At the PBE level, SiGe(11-20) surface (R-3m, No. 166) (5.9 Å film, hydrogen-capped) shows a nucleus-to-nucleus film thickness excluding hydrogen atoms of 3.915 Å and a minimum interatomic distance excluding H atoms of 2.354 Å.

According to PBEsol, diamond cubic Si(110) surface (Fd-3m, No. 227) (5.8 Å film, hydrogen-capped) has a nucleus-to-nucleus film thickness excluding hydrogen atoms of 3.813 Å and a minimum interatomic distance excluding H atoms of 2.345 Å.

At the PBEsol level, the (10-10) surface of hexagonal-diamond Ge (P63/mmc) (17.3 Å film, hydrogen-capped) shows a nucleus-to-nucleus film thickness excluding hydrogen atoms of 14.91 Å and a minimum interatomic distance excluding H atoms of 2.444 Å.

According to PBEsol, 3C-SiC(110) surface (F-43m, No. 216) (9.3 Å film, hydrogen-capped) has a nucleus-to-nucleus film thickness excluding hydrogen atoms of 7.678 Å and a minimum interatomic distance excluding H atoms of 1.868 Å.